Computed values

crystal, symmetry, theory, mean atomic volume [Å3/atom]
ScIn4GaN6, C2/m, GGA-PBEsol, 11.8